Computed values

Formula, Case, Functional, Remark, Result
"fluorinated monoclinic HfO2(001), with 7.6 bridging F per nm²", "O atom (bonded to H and C, and to Hf of the surface; donating an H bond to O) of intact adsorbed iPrOH, coverage 0.95 per nm²", HSE06 ΔSCF on r²SCAN+rVV10 geometries, "its lab check passed, but had no case like this; one of several forms of this termination; the surface is metastable, as it has a lower form", "E_B(O 1s) (adsorbate-free surface E_vac = 0, calibrated to one experimental line) 538.91 eV; ΔE_B(O 1s) relative to the substrate line 2.43 eV"
clean monoclinic ZrO₂(-111) surface, "surface O atom (bonded to 2 Zr, and to Ta of the adsorbate; 0.1 Å above the adsorbate-free surface's top heavy atom) beside reacted Ta(NtBu)(NEt2)3 (split into C12H29N3Ta (on O and Zr) and C4H10N (on Zr)), surface coverage 0.56 nm⁻²", r²SCAN ΔSCF on r²SCAN+rVV10 geometries, "its lab check passed, but had no case like this; other products may be lower", "E_B(O 1s) (adsorbate-free surface E_vac = 0, calibrated to one experimental line) 536.00 eV; ΔE_B(O 1s) relative to the substrate line 0.85 eV; O 1s initial-state shift vs. the substrate line 0.73 eV; final-state (screening) contribution to the O 1s binding energy shift from the substrate line 0.12 eV"